## 4H-SiC (space group P6_3mc), F replacing C (FC), 4H, hexagonal carbon site, +3 charge state, defect density 1e20 cm⁻³, electron-phonon scattering neglected, isotropic average
r2SCAN + T-matrix and Boltzmann transport results
remark: this method missed its lab check on dopants that give free carriers; the defect's scattering is probably a little low; rough, as a distortion around the defect is nearly unstable
phonon thermal conductivity kph at 300 K for a Casimir length of 20 nm: 25.5 W/mK
phonon thermal conductivity kph at 300 K for a Casimir length of 100 nm: 55.1 W/mK
phonon thermal conductivity kph at 300 K for a Casimir length of 1000 nm: 93.6 W/mK

## amorphous 4:2:3 indium-gallium-zinc oxide, Zn atom (bonded to 4 O; 2.45 Å from the defect) at interstitial H (charge +1; as a hydroxyl; nearest metals Zn at 2.4 Å, In at 2.5 Å, Zn at 2.6 Å, In at 2.7 Å and Ga at 3.0 Å)
DFT (r2SCAN) results
remark: not checked against measurements; a learned potential made the glass; without the cell's charged background, about 0.2 eV higher per unit of positive charge; with the core hole its sign may differ
initial-state Zn 1s core-level binding energy shift relative to the Zn average in the defect-free film: 0.12 eV
defect-induced initial-state shift in the Zn 1s binding energy of the same atom: 0.52 eV

## decomposition of adsorbed MoO(OH) to adsorbed MoO and adsorbed OH on the Mo(110) surface
RPBE//rev-vdW-DF2 results
transition-state energy relative to the adsorbed reactant: 0.53 eV

## a Si dangling bond (backed by two Si and one Ge) near the interface of SiO2 on Si0.5Ge0.5(001) strained to Si, 0.8 Å into the Si0.5Ge0.5 from interface 2, total charge 0, reaction: Si• + HF → Si-F + H
DFT (r2SCAN) results
remark: one path at one site in one model; the released atom ends up bonded, not free; not checked against measurements
barrier for the forward reaction: 1.22 eV
reverse barrier: 2.09 eV
energy of reaction (final minus initial state): -0.87 eV

## the gas-phase reaction AuCl(PH3) → AuCl + PH3
a collision-limit estimate on ωB97M(2)//PBE0-D3(BJ) results
remark: not checked against measurements
log10(k∞,max/s⁻¹) at 200 °C: -8.3
log10(k∞,max/s⁻¹) at 300 °C: -3.8
log10(k∞,max/s⁻¹) at 400 °C: -0.6

## InGaZnO4 (amorphous, quench rate = 270 K/ps), O atom (of a hydroxyl; neighbours Ga at 1.87 Å (which has 4 O), In at 2.14 Å (6 O); H at 1.022 Å; 1.02 Å from the defect) at interstitial H (charge +1; as a hydroxyl; nearest metals Ga at 2.3 Å, Zn at 2.5 Å, Zn at 2.7 Å, In at 2.8 Å and In at 3.5 Å)
HSE06 ΔSCF on r2SCAN geometries results
remark: a learned potential made the glass; includes a lasting rearrangement of the glass; without the cell's charged background, about 0.2 eV higher per unit of positive charge
O 1s XPS binding energy shift vs. the mean over O atoms in the defect-free film: 0.92 eV

## *CH2NC(CH3)NC + *O → *CHNC(CH3)NC + *OH on Ru(10-15)
optB88-vdW//rev-vdW-DF2 results
remark: the same calculation in rev-vdW-DF2 missed its lab check
energy barrier measured from the isolated adsorbed reactants: 1.81 eV

## GaN (space group P6_3mc), ordered alloy with Be on 1 of 8 Ga sites, wurtzite phase, neutral Ga7BeN8 cell with P3m1 symmetry
DFT (r2SCAN) results
average lattice parameter a referred to the host unit cell: 3.143 Å
average c-axis length normalized to the host unit cell: 5.124 Å
volume change per Be atom relative to the pure host: -7.4 Å3

## the gas-phase dissociative electron attachment e⁻ + Si(allyl)F3 → Si(allyl)F2⁻ (rearranged) + F
CCSD(T)//ωB97X-D3(BJ) results
remark: not checked against measurements
reaction threshold energy from thermochemistry at 0 K: 5.22 eV

## otherwise unpassivated Si(001)-(2×1), reaction AsH* → As* + H* (decomposition of an adsorbed fragment; the group's H moves to a surface Si atom that is two bonds from its site) bridging the two atoms of one dimer (Si and Si), surface supercell of 2.36 nm²
HSE06-D3(BJ)//r2SCAN+rVV10 results
remark: r2SCAN+rVV10 missed its lab check on barriers; a spin crossing wasn't calculated; the path was followed in a higher electronic state
forward reaction barrier, Ea,fwd: 0.94 eV

## amorphous In-Zn oxide (In:Zn = 1:1), O atom (bonded to 4 In; 3.12 Å from the defect) at interstitial H (charge -1; as H on metal; nearest metals In at 1.8 Å, In at 2.0 Å, In at 2.9 Å, In at 2.9 Å and In at 3.0 Å)
DFT (r2SCAN) results
remark: not checked against measurements; a learned potential made the glass; usually not the lowest form at this charge; without the cell's charged background, about 0.2 eV higher per unit of positive charge; with the core hole its sign may differ
initial-state O 1s core-level binding energy shift relative to the O average in the defect-free film: -0.47 eV
defect-induced initial-state shift in the O 1s binding energy of the same atom: 0.06 eV

## gas-phase reaction cyclo[CH2CH2CH2CH2CH2CH2CH2CH2] → cyclo[CH2CH2CH2CH2CH2CH2CH2CH] + H
a collision-limit estimate on ωB97M(2)//PBE0-D3(BJ) with Lindemann falloff results
remark: not checked against measurements
log₁₀ kub (s⁻¹), upper bound at T = 300 °C and p(N2) = 100 Pa: -18.5